When AsCoNi (space group P4/nmm, no. 129) is calculated with DFT-PBEsol (remark: without LO-TO splitting), the ω_max(Γ) is 343 cm^-1.